Simulation summary

compound & case & theory & remark & result \\
\hline
Cl on O's site in amorphous In-Ga-Zn oxide (In:Ga:Zn = 1:1:2) & at an O site originally bonded to In at 2.04 Å, Zn at 2.07 Å, Zn at 2.10 Å, In at 2.17 Å & HSE06 (relaxed in HSE06) & a learned potential made the glass; not checked against measurements; one site in one model; includes a lasting rearrangement of the glass & energy change on filling the oxygen vacancy from ½Cl$_{2}$ (charge 0 before and +1 after, Fermi level at the conduction band edge, negative if favourable) -2.17 eV; energy change on filling the oxygen vacancy from ½Cl$_{2}$ (charge +2 before and +1 after, Fermi level at the conduction band edge, negative if favourable) -3.56 eV \\
F_O in amorphous In-Ga oxide (In:Ga = 1:1) & O site, original bond lengths 1.83 Å (Ga), 2.09 Å (In), 2.10 Å (In) & DFT-HSE06 & a learned potential made the glass; not checked against measurements; one site in one model; includes a lasting rearrangement of the glass & energy change on filling the oxygen vacancy from ½F$_{2}$ (charge +2 before and +1 after, Fermi level at the conduction band edge, negative if favourable) -4.25 eV \\
F_O in amorphous Ga-Zn oxide (Ga:Zn = 1:5) & at an O position whose bonds to Zn were 1.82, 2.05, 2.12 and 2.18 Å long before the defect was created & DD-PBE0 & a learned potential made the glass; not checked against measurements; one site in one model & energy change on filling the oxygen vacancy from ½F$_{2}$ (charge 0 before and +1 after, Fermi level at the conduction band edge, negative if favourable) -3.89 eV \\
Cl on O's site in amorphous In-Zn oxide (In:Zn = 1:5) & at an O site originally bonded to Zn at 1.96 Å, Zn at 1.99 Å, Zn at 2.01 Å, Zn at 2.09 Å & DD-PBE0 & a learned potential made the glass; not checked against measurements; one site in one model & energy change on filling the oxygen vacancy from ½Cl$_{2}$ (charge 0 before and +1 after, Fermi level at the conduction band edge, negative if favourable) -2.02 eV; energy change on filling the oxygen vacancy from ½Cl$_{2}$ (charge +2 before and +1 after, Fermi level at the conduction band edge, negative if favourable) -2.05 eV \\
F_O in amorphous Ga-Zn oxide (Ga:Zn = 5:1) & site-averaged & DFT-HSE06 & a learned potential made the glass; not checked against measurements; the sites that gave a value needn't be typical & energy change on filling the oxygen vacancy from ½F$_{2}$ (charge 0 before and +1 after, Fermi level at the conduction band edge, negative if favourable) -3.64 eV; energy change on filling the oxygen vacancy from ½F$_{2}$ (charge +2 before and +1 after, Fermi level at the conduction band edge, negative if favourable) -5.17 eV \\
F_O in amorphous Ga-Zn oxide (Ga:Zn = 1:1) & on a host O site, original nearest neighbours Ga (1.86 Å), Ga (1.87 Å) and Zn (1.93 Å) & HISS & a learned potential made the glass; not checked against measurements; one site in one model & energy change on filling the oxygen vacancy from ½F$_{2}$ (charge 0 before and +1 after, Fermi level at the conduction band edge, negative if favourable) -3.81 eV; energy change on filling the oxygen vacancy from ½F$_{2}$ (charge +2 before and +1 after, Fermi level at the conduction band edge, negative if favourable) -5.71 eV \\
F_O in amorphous Ga-Zn oxide (Ga:Zn = 1:2) & on a host O site, original nearest neighbours Ga (1.86 Å), Ga (1.88 Å) and Zn (1.96 Å) & DD-PBE0 & a learned potential made the glass; not checked against measurements; one site in one model & energy change on filling the oxygen vacancy from ½F$_{2}$ (charge 0 before and +1 after, Fermi level at the conduction band edge, negative if favourable) -3.81 eV; energy change on filling the oxygen vacancy from ½F$_{2}$ (charge +2 before and +1 after, Fermi level at the conduction band edge, negative if favourable) -5.92 eV \\